Task: estimate the r2SCAN+rVV10 result for tetragonal CdIn2SiAs4 [I-42m].
Answer: shear modulus 31 GPa and Young's modulus 80 GPa

Q: What does r²SCAN give for Cs2HgSnSe2S2 [C2/c]?
A: The shear modulus is 9 GPa and the Young's modulus is 24 GPa.